Crystal  Space group  System  Method  Remark  Result
rhombohedral Ag3 Fr1 Rb2 Sb2  R3̄m, no. 166  -  r2SCAN  -  ΔH_f -0.43 eV atom⁻¹
orthorhombic KAlO₂  -  +1.6% biaxial strain in the (001) plane  r2SCAN+rVV10  -  calculated direct band gap 4.806 eV
monoclinic Cl4 Si1  C2/c, no. 15  -  rev-vdW-DF2  doubtful  harmonic mean of the directional hole effective masses 3.336 m_0
tetragonal Mn1 P2 Sr1 V1  I4̄m2, no. 119  -  PET-OMat-S (machine-learned potential)  without LO-TO splitting  highest Γ-point phonon frequency 370 1/cm
cubic Sn1 Ti3  Pm3̄m, no. 221  +1.6% biaxial strain in the (001) plane, other dimensions held  WC  -  avg. Fermi velocity v_F 1.759 10⁵ m/s
monoclinic ordered CsRbTe₀.₅Se₀.₅  C2/c, no. 15  Imm2 order  PBEsol  doubtful: it relaxed to a cell whose proportions differ from the given one's by over 8%  V/N 48.7 Å3/atom
orthorhombic Ag3 Cu3 Ti2  Pmm2, no. 25  +2.4% biaxial strain in the (001) plane  PBEsol  -  density of electronic states g(E) within roughly 0.2 eV on either side of the Fermi level 0.703 states/eV per atom; strain energy 10.25 meV per atom; average in-plane stress (σ_xx + σ_yy)/2 (tensile > 0) 5.019 GPa
orthorhombic Cr4 Si1 V3  Pmmm, no. 47  -  PBEsol  -  ΔH_f -0.18 eV atom⁻¹
double perovskite Sr₂YTaO₆  -  at 4 GPa  r2SCAN  -  maximum distance from Sr to its first-shell neighbors 2.897 Å; dilatation ΔV/V -2.483 %
trigonal Cd2 Hg4 S3 Se3  P3m1, no. 156  +3.6% biaxial strain in the (0001) plane  HSE06  -  calculated direct band gap 0.396 eV
cubic Al2 Rh1  Fm3̄m, no. 225  -  PET-MAD-S 1.6 (machine-learned potential)  -  V/N 16.7 Å3/atom
LaCoIn5  P4/mmm  +2.25% shear strain between [100] and [001]  PET-OMat-S (machine-learned potential)  -  strain energy 1.254 meV per atom; shear stress τ 0.746 GPa
cubic ordered ScAs₀.₇₅P₀.₂₅  Pm3̄m, no. 221  -  PET-OMat-S (machine-learned potential)  -  V/N 20.2 Å3/atom
tetragonal Cr1 Ru1 Ta2  P4/mmm, no. 123  -  vdW-DF  -  density of electronic states g(E) within roughly 0.2 eV on either side of the Fermi level 0.375 states/eV per atom; avg. Fermi velocity v_F 3.735 10⁵ m/s
monoclinic Co2 Mo1 Ta1  P2₁/m, no. 11  -  r2SCAN  -  mean Mo-site bond distance (CN = 7) 2.580 Å
Ca4ZnSe5  R-3m  -  PET-MAD-S 1.6 (machine-learned potential)  -  ΔH_f -1.94 eV atom⁻¹